Computed values

| Crystal | Space group | System | Theory | Remark | Result |
|---|---|---|---|---|---|
| RhYTeO6 | P-31c, #163 | holes in the valence band | HSE06+SOC | The holes are so heavy that they may hop rather than move in bands, which the calculation assumes | maximum power factor divided by relaxation time at 300 K 16 ×10¹⁰ W/(m K² s); maximum power factor divided by relaxation time at 600 K 16 ×10¹⁰ W/(m K² s); maximum power factor divided by relaxation time at 900 K 16 ×10¹⁰ W/(m K² s) |
| BaUSi2O8 | Cmcm | holes | r2SCAN+SOC | The holes are so heavy that they may hop rather than move in bands, which the calculation assumes | maximum power factor divided by relaxation time at 300 K 6.6 ×10¹⁰ W/(m K² s); maximum power factor divided by relaxation time at 600 K 6.7 ×10¹⁰ W/(m K² s); maximum power factor divided by relaxation time at 900 K 5.9 ×10¹⁰ W/(m K² s) |
| Al2HgSe4 | Fd-3m, #227 | conduction-band electrons | r2SCAN+SOC | - | maximum PF/τ at 300 K with a Seebeck coefficient of at least 100 μV/K in magnitude 1.0 ×10¹⁰ W/(m K² s); maximum PF/τ at 600 K with a Seebeck coefficient of at least 100 μV/K in magnitude 2.8 ×10¹⁰ W/(m K² s); maximum PF/τ at 900 K with a Seebeck coefficient of at least 100 μV/K in magnitude 6.9 ×10¹⁰ W/(m K² s) |
| Al2CaSr5O8F2 | Fmm2, #42 | holes in the valence band | r2SCAN+SOC | - | maximum power factor divided by relaxation time at 300 K 17 ×10¹⁰ W/(m K² s); maximum power factor divided by relaxation time at 600 K 29 ×10¹⁰ W/(m K² s); maximum power factor divided by relaxation time at 900 K 33 ×10¹⁰ W/(m K² s) |
| Ag2SiSe3 | Cc | electrons | r2SCAN+SOC | - | maximum PF/τ at 900 K with a Seebeck coefficient of at least 100 μV/K in magnitude 9.5 ×10¹⁰ W/(m K² s) |
| Ca2Ba2P2O | I4/mmm, #139 | holes in the valence band | r2SCAN+SOC | The undoped crystal's own electrons and holes change the coefficient by 10 μV/K or more up to 10¹⁸ per cm³ at 900 K, and the second set's often at heavier doping and lower temperature too. Those values hang on the gap, and on giving electrons and holes the same relaxation time. r2SCAN usually makes a gap too narrow. HSE06 gives these bands a gap of 1.09 eV | maximum power factor divided by relaxation time at 300 K 6.3 ×10¹⁰ W/(m K² s); maximum power factor divided by relaxation time at 600 K 16 ×10¹⁰ W/(m K² s); maximum power factor divided by relaxation time at 900 K 33 ×10¹⁰ W/(m K² s) |
| Na2BaSi2O6 | P21 | holes | HSE06+SOC | - | maximum power factor divided by relaxation time at 300 K 8.2 ×10¹⁰ W/(m K² s); maximum power factor divided by relaxation time at 600 K 10 ×10¹⁰ W/(m K² s); maximum power factor divided by relaxation time at 900 K 12 ×10¹⁰ W/(m K² s) |
| diopside (CaMgSi2O6) | C2/c | electrons | HSE06+SOC | - | maximum power factor divided by relaxation time at 300 K 2.8 ×10¹⁰ W/(m K² s); maximum power factor divided by relaxation time at 600 K 7.7 ×10¹⁰ W/(m K² s); maximum power factor divided by relaxation time at 900 K 14 ×10¹⁰ W/(m K² s) |
| BaZnOTe | P63mc | electrons | r2SCAN+SOC | - | maximum power factor divided by relaxation time at 300 K 16 ×10¹⁰ W/(m K² s); maximum power factor divided by relaxation time at 600 K 46 ×10¹⁰ W/(m K² s); maximum power factor divided by relaxation time at 900 K 82 ×10¹⁰ W/(m K² s) |
| NbInB2O6 | Pmn21, #31 | holes in the valence band | HSE06+SOC | - | maximum power factor divided by relaxation time at 300 K 6.8 ×10¹⁰ W/(m K² s); maximum power factor divided by relaxation time at 600 K 16 ×10¹⁰ W/(m K² s); maximum power factor divided by relaxation time at 900 K 22 ×10¹⁰ W/(m K² s) |
| Gd2S3-type scandia | Pnma, #62 | holes in the valence band | HSE06+SOC | - | maximum power factor divided by relaxation time at 300 K 24 ×10¹⁰ W/(m K² s); maximum power factor divided by relaxation time at 600 K 36 ×10¹⁰ W/(m K² s); maximum power factor divided by relaxation time at 900 K 42 ×10¹⁰ W/(m K² s) |
| TiSiO4 (titanium orthosilicate) | F-43m, #216 | conduction-band electrons | r2SCAN+SOC | - | maximum power factor divided by relaxation time at 300 K 18 ×10¹⁰ W/(m K² s); maximum power factor divided by relaxation time at 600 K 27 ×10¹⁰ W/(m K² s); maximum power factor divided by relaxation time at 900 K 28 ×10¹⁰ W/(m K² s) |